Computed values

Sn substituting for Ga (next to 12 Fe) in Fe7Ga3 in P-1 (1 in 9) was studied in r²SCAN (remark: doubtful: the cells may differ in a second way, such as a distortion that only some of them made, so their differences needn't come from the stated change), where its density of electronic states g(E) within roughly 0.4 eV on either side of the Fermi level equals 0.499 states/eV per atom, its spin polarization near E_F equals -29.64 %, its net spin magnetisation per cell equals 52.8 μ_B and its largest local spin magnetic moment μ_spin equals 2.703 μ_B. A Sb-on-Bi substitution in hexagonal Sc2PBi in P6_3/mmc (1-in-8 replacement) was studied in HSE06, where its density of electronic states g(E) within roughly 0.4 eV on either side of the Fermi level equals 0.263 states/eV per atom.